When Mg on the Si site in α-quartz silica (No. 154) (charge -1, spin 1/2, about C1 symmetry, nucleus: O with 1 Si at 1.57 Å and 1 Mg at 1.88 Å, 2.76 Å from the atom with the most spin) is calculated with HSE06 hybrid DFT (remark: HSE06, which gave the structure, may spread the hole too far), the isotropic ¹⁷O hyperfine constant A_iso is -22.4 MHz, the anisotropic ¹⁷O hyperfine coupling constant b (A∥ = a + 2b) is -26.2 MHz, the ¹⁷O C_Q is 2.96 MHz, the η_EFG is 0.76, the atomic spin population (Voronoi partitioning) is 0.162 electrons and the integrated s spin density inside the atomic PAW sphere is 0.004 electrons. We ran r²SCAN on HSE06 geometries on Fe on the Hf site in monoclinic hafnium oxide (No. 14) (charge 0, spin 2, about C1 symmetry, nucleus: O with 1 Fe at 1.82 Å and 2 Hf at 2.13 to 2.17 Å, 1.82 Å from the atom with the most spin) (remark: the ground state is unsure; in a test radical the isotropic part was over 25% off the all-electron value) and found that its isotropic ¹⁷O hyperfine constant A_iso is -7.60 MHz and its anisotropic ¹⁷O hyperfine coupling constant b (A∥ = a + 2b) is 3.82 MHz. We ran r²SCAN on HSE06 geometries on an O–O defect pair (Oᵢ–Oᵢ) in α-alumina (No. 167) (charge +1, spin 1/2, about C1 symmetry, nucleus: O with 1 O at 1.33 Å and 1 Al at 1.77 Å, part of the defect and with the most spin) (remark: in a test radical the isotropic part was over 25% off the all-electron value) and found that its isotropic ¹⁷O hyperfine constant A_iso is -68.3 MHz and its anisotropic ¹⁷O hyperfine coupling constant b (A∥ = a + 2b) is -93.8 MHz.